Simulation summary

C10H6O6 (space group C2/c), at 1 GPa
functional: evGW0@r2SCAN
computed E_gap: 4.88 eV

Cd11 Mn3 (space group C2/m)
functional: SevenNet-l3i5 (machine-learned potential)
Voigt–Reuss–Hill shear modulus: 9.79 GPa
VRH-averaged elastic modulus E: 28.07 GPa
Hill-averaged Poisson ratio: 0.433
polycrystalline longitudinal sound velocity: 3.149 km/s
polycrystalline transverse sound velocity: 1.080 km/s
Debye temperature from elastic constants: 135.2 K

Na2BePbP2 (space group P3m1)
functional: N12
wavenumber of the lowest-lying optical phonon at the Brillouin zone centre (negative if imaginary): 48.44 cm-1

Ba1 Pb2 Sr1 Te4 (space group P2/m)
functional: SOGGA
B0: 40 GPa